Computed values

formula & symmetry & case & theory & remark & result \\
\hline
Y$_{2}$Sc$_{2}$BiS$_{3}$ & Cmmm & - & HSE06 hybrid DFT & without LO-TO splitting & highest phonon wavenumber at q = 0 (without LO–TO splitting) 333 cm^-1 \\
CaIn$_{2}$GeO$_{6}$ & R3 & R3 configuration, 60% heteroatomic pairs & AM05 & - & computed band gap E$_{g}$ 1.11 eV \\
tetragonal Mo2B & I4/mcm & +3% biaxial strain in the (100) plane & MACE-MPA-0 (machine-learned potential) & - & strain energy 30.28 meV per atom; average of the two in-plane principal stresses (tension taken as positive) 12.59 GPa \\
ordered TiSi$_{0.5}$Ge$_{0.5}$O$_{4}$ & I$\bar{4}$m2 & with the lattice vectors of Zr$_{2}$SiGeO$_{8}$ & PBEsol+U & - & hole effective mass m$_{h}$* harmonically averaged over directions 2.466 m_0 \\
Sr2PtH4 & I4/mmm & - & SevenNet-l3i5+D3(BJ) (machine-learned potential) & - & single-crystal elastic constant C44 21.31 GPa; ν$_{VRH}$ 0.266; aggregate compressional wave velocity V$_{P}$ 3.413 km/s; polycrystalline transverse sound velocity 1.929 km/s; Debye temperature (elastic) 264.3 K \\
ordered PtS$_{0.2}$Se$_{0.8}$Te & P3m1 & (0001) in-plane biaxial strain of +1% & rev-vdW-DF2 & - & DOS within ~0.4 eV of E$_{F}$ 0.380 states/eV per atom; strain energy 2.225 meV per atom; average of the two in-plane principal stresses (tension taken as positive) 1.602 GPa \\
La3Zn4Si2 & P-62m & - & r2SCAN meta-GGA & - & DOS within ~0.2 eV of E$_{F}$ 0.520 states/eV per atom; polycrystalline shear modulus in the Voigt-Reuss-Hill approximation 22.43 GPa; polycrystalline Young's modulus (Hill) 60.49 GPa; single-crystal elastic constant C11 71.77 GPa; single-crystal elastic constant C12 58.77 GPa; single-crystal elastic constant C13 56.58 GPa \\
Ir2ZnGa & Fm-3m & - & DFT (PBEsol) & - & single-crystal elastic constant C44 124.2 GPa; ν$_{VRH}$ 0.311; aggregate compressional wave velocity V$_{P}$ 4.978 km/s; polycrystalline transverse sound velocity 2.607 km/s; Debye temperature (elastic) 364.2 K \\
Na$_{2}$ScTiO$_{4}$ & P2/m & (001) in-plane biaxial strain of +2.4% & HSE06 hybrid DFT & - & magnetic moment 0.12 μB/atom \\
ordered ZnSe$_{0.125}$Te$_{0.875}$ & Fmm2 & - & MACE-MPA-0 (machine-learned potential) & without LO-TO splitting & highest phonon wavenumber at q = 0 (without LO–TO splitting) 189 cm^-1 \\
Pd$_{2}$Co$_{3}$Ni$_{2}$ & R3m & - & r2SCAN meta-GGA & - & magnetic moment 1.13 μB/atom \\
BaEu$_{2}$Cu$_{6}$Al$_{3}$ & C2/m & (010) in-plane biaxial strain of +2.4% & DFT (PBEsol) & - & lattice parameter a 7.545 Å; cell length b 12.61 Å; lattice constant c 5.851 Å; ρ 5.978 g cm⁻³; mean NN distance 2.598 Å; distance from copper to the closest atom in its first coordination shell 2.460 Å \\
LaTaO$_{4}$ & Cmc2$_{1}$ & applied [001]–[100] shear of +1.5% & DFT (PBEsol) & - & strain energy 0.938 meV per atom; shear stress σ$_{s}$ 1.490 GPa \\
Pb$_{4}$TaNbO$_{9}$ & P3c1 & - & DFT (PBEsol) & - & E$_{form}$ -1.94 eV per atom \\
Mn2FeCoC4 & I-4 & -2.4% uniaxial strain along [001] & r2SCAN meta-GGA & - & DOS within ~0.2 eV of E$_{F}$ 0.609 states/eV per atom; spin polarization near E$_{F}$ 3.31 %; largest local spin magnetic moment μ$_{spin}$ 1.458 μB \\
SrGeSb$_{2}$O$_{8}$ & C2/m & - & LAK & - & electron band mass 0.38 m_0 \\
Al$_{3}$SiCP$_{2}$N & Pm & Pm configuration, 62% heteroatomic pairs & HSE06 hybrid DFT & - & average volume per atom 14.6 Å³ per atom \\
TiRuNi3In3 & Amm2 & - & r2SCAN meta-GGA & - & DOS within ~0.2 eV of E$_{F}$ 0.675 states/eV per atom \\
Ca$_{2}$MnSbO$_{6}$ & C2/m & applied [001]–[010] shear of +1.2% & PET-OMat-S+D3(BJ) (machine-learned potential) & not the ground state & strain energy 0.407 meV per atom; shear stress σ$_{s}$ 0.906 GPa \\
CoCuAl$_{12}$ & R$\bar{3}$ & - & MACE-MPA-0 (machine-learned potential) & - & E$_{form}$ -0.05 eV per atom \\
Cr3PtAu4 & P2/m & +2.4% uniaxial strain along [100] & PET-OMat-S (machine-learned potential) & doubtful: it relaxed to a cell whose proportions differ from the given one's by over 8% & strain energy 3.476 meV per atom; axial stress under uniaxial loading (tensile positive) 2.981 GPa \\
PdPt$_{3}$Si$_{4}$ & Cc & - & PET-OMat-S (machine-learned potential) & - & E$_{form}$ -0.64 eV per atom \\
SnInO4 & I-4m2 & -3.6% biaxial strain in the (110) plane & r2SCAN meta-GGA & - & out-of-plane strain ε$_{⊥}$ for the (110) orientation 4.952 % \\
W3Co2Al3 & P-62m & +2.4% biaxial strain in the (11-20) plane & HSE06 hybrid DFT & - & DOS within ~0.2 eV of E$_{F}$ 0.391 states/eV per atom; strain energy 16.89 meV per atom; average of the two in-plane principal stresses (tension taken as positive) 8.124 GPa \\